Formula; Symmetry; Case; Method; Remark; Result
single Zn adatom at a close-packed step of Mo(110); -; -; PBEsol; the same calculation in r2SCAN+rVV10 missed its lab check on metal adatoms; adsorption energy at the step's foot, from the free atom (negative if bound) -2.413 eV
TiSi (titanium monosilicide); Pnma, #62; Al diffusing by the vacancy mechanism, on Si's site, paired with a vacancy of Si, axes b < c < a, rich limits set by the pure elements or spontaneous vacancies, ignoring other compounds; PBEsol on r2SCAN geometries; "the same calculation in r2SCAN missed its lab check; diffusion in real samples may be far faster"; "activation energy of diffusion with equilibrium vacancies (Ti-rich) 4.22 eV; activation energy of diffusion with equilibrium vacancies (Si-rich) 5.93 eV"
Co(CO)3(NO)* → Co(CO)2(NO)* + CO* on Co/Si-terminated CoSi2(110); -; -; r2SCAN+rVV10//rev-vdW-DF2; "this method puts whole depositions too far uphill; a bond is so stretched that an adsorbate may be little more than its pieces; a ligand is bound by another atom than usual"; reaction energy (each species adsorbed separately) -0.70 eV
substitutional nitrogen (N_O) near the interface in an amorphous HfO2-on-In3GaZn2O8 stack, both layers amorphous; -; 6.4 Å into the amorphous In3GaZn2O8 from interface 1; HSE06; "one site in one model; the glass itself may hold the carrier; includes a wider rearrangement of the stack; its depth differs with its charge; this method missed its lab check"; transition level above valence band of amorphous In3GaZn2O8 (+4/+2) 1.34 eV
dissociation of adsorbed H2 into 2 adsorbed H on Si-terminated Mo3Si(110) precovered with Si at 8.9 atoms/nm²; -; 1.35 nm² cell; RPBE//rev-vdW-DF2; "DFT didn't follow the whole path; it binds differently on the clean surface"; energy of the transition state less that on the clean surface, both relative to the gas 0.46 eV
wurtzite GaN; P63mc; Mn on Ga's site, charge +1, spin 3/2, about Cs symmetry, nucleus: Ga with 4 N at 1.93 to 1.95 Å, 3.23 Å from the atom with the most spin, mean of 2 alike; DD-PBE0 on HSE06 geometries; -; "quadrupole coupling eQVzz/h of ⁶⁹Ga 7.31 MHz; net spin on the atom (in its Voronoi cell) 0.014 electrons"
TiN (titanium nitride); Fm-3m, #225; Cd_i diffusion; optB86b-vdW on r2SCAN geometries; not checked against measurements; "migration barrier (in all three dimensions) 0.50 eV; solution energy at the highest saddle (against bulk Cd) 14.56 eV"
low-cristobalite SiO2(101) (single-silanol coverage: 4.9 nm⁻²); -; "band of the O-H stretch of hydrogen-bonded OH bonded to Si (the lower in wavenumber of 2 such; one mode per cell) at the reacting site after the step O-Ru(C5H5)(CO)2* + H2O → O-Ru(OH)(CO)2* + CpH (earlier: RuCpEt(CO)2 binds at O-H and loses Et as C2H6), 1.6 nm² cell"; rev-vdW-DF2; the product may have lower forms; mean length of the stretching bonds 1.028 Å